DFT results

Calculations on single-layer MoTe2/RhTe2 with r2SCAN+rVV10 yield a unrelaxed work of separation of 0.364 J/m², a spacing of 3.41 Å, a work function of the contact of 5.21 eV and a change of vacuum level on adding the sheet of -0.675 eV.
Calculations on SrO(100) deposited on Si(100) with r2SCAN+rVV10 with HSE06 band edges yield a valence offset (film less substrate) of -2.44 eV and a conduction offset (film less substrate) of 1.22 eV.
With r2SCAN+rVV10, we obtain for the Ni(001)/orthorhombic perovskite-structured NaTaO3(010) interface a spacing of 1.99 Å.
With r2SCAN+rVV10, we obtain for LiF(100) on top of Al5C3N(0001) a work of separation of 0.563 J/m², a shortest distance across of 2.06 Å and an interface dipole of -1.16 eV.
Calculations on CaF2(110) deposited on SiGe(110), coincidence cell 2 with r2SCAN+rVV10 with HSE06 band edges yield a valence offset (film less substrate) of -5.78 eV and a conduction offset (film less substrate) of 2.71 eV.
Calculations on diamond-cubic Ge (space group Fd-3m) with r2SCAN meta-GGA yield a shear modulus of 55 GPa and a Young's modulus of 132 GPa. When it is measured, the shear modulus is 54.6 GPa and the Young's modulus is 130.3 GPa (298 K, quasi-isotropic).
With r2SCAN+rVV10 with HSE06 band edges, we obtain for Fm-3m CaF2(110) on F-43m GaP(110) a valence offset (film less substrate) of -5.72 eV and a conduction offset (film less substrate) of 1.56 eV.
With r2SCAN+rVV10 with HSE06 band edges, we obtain for LiOH(001) deposited on RbLaO2(10-14) a valence offset (film less substrate) of -2.65 eV and a conduction offset (film less substrate) of -1.21 eV.
With r2SCAN+rVV10, we obtain for single-layer BiOBr/IrO2(110) (remark: the sheet didn't stay whole) a unrelaxed work of separation of 0.707 J/m², a spacing of 1.89 Å, a work function of the contact of 5.98 eV and a change of vacuum level on adding the sheet of -1.17 eV.
Calculations on B2O3(01-11) on top of PbSe(100) with r2SCAN+rVV10 yield a work of separation of 0.315 J/m², a shortest distance across of 2.94 Å and an interface dipole of -0.0699 eV.
With r2SCAN meta-GGA, we obtain for a PtW/a-ZrO2 gate stack (remark: a learned potential made the glass; this method failed a lab check: effective work function on HfO₂) an effective work function of 4.41 eV.
Calculations on BiGa0.75Al0.25O3/NaSbO3, pseudomorphic on SrTiO3(001) with a dielectric-dependent hybrid + SOC yield a hole barrier from the first layer into the second of 1.67 eV, a calculated first layer's gap of 3.01 eV and a calculated second layer's gap of 3.31 eV.
Calculations on Im-3m Ta(100) on P63mc GaN(10-10) with r2SCAN+rVV10 (remark: this method failed a lab check: work of separation) yield a work of separation of 3.02 J/m².
Calculations on SrHfO3(010) deposited on RuS2(100) with r2SCAN+rVV10 with HSE06 band edges yield a valence offset (film less substrate) of -1.23 eV and a conduction offset (film less substrate) of 2.76 eV.
With r2SCAN+rVV10, we obtain for YSb(100) on top of CaO(100), coincidence cell 2 (remark: this method failed a lab check: work of separation) a work of separation of 0.639 J/m².
With r2SCAN+rVV10, we obtain for MgCl2(0001) on top of CuGaS2(101) a work of separation of 0.170 J/m², a shortest distance across of 3.37 Å and an interface dipole of -0.0738 eV.
Calculations on Al2ZnNi (space group No. 136) with r2SCAN meta-GGA yield a mass that the first step takes up as Al of 15.2 %.
With r2SCAN+rVV10 with HSE06 band edges, we obtain for I4/mmm Ba2HfS4(001) on Fm-3m LuN(100) a valence offset (film less substrate) of -1.23 eV and a conduction offset (film less substrate) of -0.675 eV.
Calculations on BaF2(110) deposited on InP(100), coincidence cell 4 with r2SCAN+rVV10 with HSE06 band edges yield a valence offset (film less substrate) of -4.98 eV and a conduction offset (film less substrate) of 2.47 eV.
Calculations on the Re(0001)/SnO2-ended cubic perovskite-structured BaSnO3(001) interface with r2SCAN+rVV10 (remark: this method failed a lab check: a work of adhesion's change between two substrates) yield a work of separation of 2.09 J/m², a work of adhesion (at most twice the metal's surface energy) of 2.09 J/m² and a contact angle of 110 degrees.
With r2SCAN+rVV10, we obtain for Al4CO4(010) on top of TiO2(100) (P4_2/mnm) a work of separation of 1.34 J/m², a shortest distance across of 1.80 Å and an interface dipole of 0.610 eV.
With r2SCAN+rVV10, we obtain for Bi2O3(10-1) on top of LaSeF(0001) a work of separation of 0.520 J/m² and a shortest distance across of 2.41 Å.
Calculations on CdBr2(0001) [4H polytype] on top of Ag2BaSnS4(010) with r2SCAN+rVV10 yield a work of separation of 0.182 J/m², a shortest distance across of 3.56 Å and an interface dipole of -0.0611 eV.
With r2SCAN+rVV10 with HSE06 band edges, we obtain for NaCl(100) deposited on BaZnOS(010) a valence offset (film less substrate) of -2.82 eV and a conduction offset (film less substrate) of 0.492 eV.